{"compound": "SrLa2Ag", "space_group": "P4mm, No. 99", "method": "DFT (PBEsol)", "D(E) averaged from about 0.2 eV below to about 0.2 eV above E_F [states/eV per atom]": 1.255}
{"compound": "Ni2InO4", "space_group": "I41/amd", "system": "H substituting for O, 1 in 16", "method": "r2SCAN-L", "remark": "doubtful: it includes the strain energy of another functional's geometry", "substitution energy [eV]": 2.64}